Calculations on an ultrathin sheet of titanium vanadium oxide (TiVO4) (in-plane uniaxial ε = +0.75%, ⊥ shortest lattice translation) with CHGNet 0.3.0 (machine-learned potential) yield a strain energy of 0.372 meV atom⁻¹ and a uniaxial membrane stress (negative in compression) of 0.564 N/m.
Calculations on trigonal Al2S2Se (P-3m1, no. 164) with LDA (remark: doubtful: the gap is so narrow that the bands may be inverted) yield a conduction-band effective mass of 0.22 mₑ.
Calculations on rhombohedral SrAg4PBi (R3m, no. 160) with SevenNet-0 (machine-learned potential) (remark: without LO-TO splitting) yield a maximum zone-center phonon frequency (no LO-TO splitting) of 204 cm⁻¹.
Calculations on monoclinic TiGeSi (C2/c, no. 15) with r²SCAN yield a volume of 15 Å3/atom.
With PET-OMat-S (machine-learned potential), we obtain for rhombohedral Sn4C3Ge (R3m, no. 160) (remark: doubtful: it includes the strain energy of another functional's geometry) a formation energy per atom of 0.7 eV atom⁻¹.
With rev-vdW-DF2, we obtain for monoclinic Mo4SSe7 (Pm, no. 6) a volume of 21 Å3/atom.
Calculations on orthorhombic Ca-Cu compound Ca2Cu (Pnma, no. 62) (+3.6% axial strain in the [100] direction) with r²SCAN yield a density of states within about 0.4 eV of the Fermi energy of 0.736 states/eV per atom.
Calculations on zinc-blende AlP (F-43m) (-1% biaxial strain in the (001) plane) with GW (G0W0 from PBE) yield a calculated energy band gap of 2.2 eV. Experimentally, unstrained AlP (F-43m) has a band gap of 2.45 eV (300 K).
Calculations on BaSnTi2O6 (P4mm) with revTPSS (remark: doubtful: it includes the strain energy of another functional's geometry) yield a formation energy per atom of -2.7 eV atom⁻¹.
Calculations on trigonal GeMo3C3Sn (P3m1, no. 156) with GGA-PBE yield a volume of 16 Å3/atom.
With GGA-PBEsol, we obtain for rhombohedral indium aluminum oxide (InAl3O6) (R3, no. 146) a unit-cell edge length a of 4.974 Å, a lattice parameter c of 13.35 Å, a crystallographic density Dx of 5.081 g/cm3, a mean nearest-neighbour (NN) spacing of 1.904 Å, a shortest In–neighbor distance in the first coordination shell of 2.064 Å and a longest In–neighbour distance in the first coordination sphere of 2.278 Å.
With GGA-PBEsol, we obtain for orthorhombic Ti2CSi (Pmm2, no. 25) (biaxially strained by +2.4% in the (001) plane) a unit-cell edge length a of 2.864 Å, a b-axis lattice constant of 3.027 Å, a lattice parameter c of 6.329 Å, a crystallographic density Dx of 4.110 g/cm3, a mean nearest-neighbour (NN) spacing of 2.276 Å and a shortest Ti–neighbor distance in the first coordination shell of 2.114 Å.
With PET-OMat-S (machine-learned potential), we obtain for cubic perovskite potassium nickel trifluoride (-2.4% axial strain in the [110] direction) a volume of 13 Å3/atom.
With GGA-PBEsol, we obtain for TiVCN (P4/mmm) (on the lattice of TiNbCN) a density of states within about 0.2 eV of the Fermi energy of 0.597 states/eV per atom and an average Fermi velocity of 4.304 10⁵ m/s.
Calculations on orthorhombic Ru2CTe (Pmn2_1, no. 31) (biaxially strained by -0.8% in the (001) plane) with GGA-PBE yield a volume of 16 Å3/atom.
Calculations on trigonal Nb6WC2O5 (P3m1, no. 156) with PET-OMAD-S (machine-learned potential) yield a volume of 12 Å3/atom.
With GGA-PBEsol, we obtain for trigonal yttrium lutetium aluminum oxide (YLuAl2O6) (P-3m1, no. 164) (+1.2% axial strain in the [0001] direction) a conduction-band effective mass of 0.38 mₑ.
With GGA-PBEsol, we obtain for rhombohedral ScInAlGaO6 (R3, no. 146) (biaxially strained by -0.75% in the (0001) plane) (remark: doubtful) a lattice strain Δd/d0 of the (0001) planes of 0.609 %.
Calculations on cubic gold indium arsenide (Au4InAs) (F-43m, no. 216) with GGA-PBEsol yield a formation energy per atom of 0.1 eV atom⁻¹.
With r²SCAN, we obtain for 1T-chromium diselenide a total magnetic moment per atom of 0.8 Bohr magnetons per atom.
With GGA-PBEsol, we obtain for Ce2SnO6 (P-3m1) (remark: doubtful) a conduction-band effective mass of 2.33 mₑ.
With GGA-PBEsol, we obtain for trigonal magnesium cadmium zinc selenide (MgCd2ZnSe4) (P3m1, no. 156) a conduction-band effective mass of 0.09 mₑ.
With GGA-PBE, we obtain for monoclinic yttrium scandium aluminum nitride (YSc2AlN4) (P2/m, no. 10) a hole effective mass (harmonic mean over directions) of 0.326 mₑ.
Calculations on monoclinic gallium aluminum arsenide (Ga2AlAs3) (Cm, no. 8) (-0.5% axial strain in the [100] direction) with GGA-PBE yield a unit-cell edge length a of 21.03 Å, a b-axis lattice constant of 4.082 Å, a lattice parameter c of 7.043 Å, a crystallographic density Dx of 4.551 g/cm3, a mean nearest-neighbour (NN) spacing of 2.485 Å and a shortest As–neighbor distance in the first coordination shell of 2.477 Å.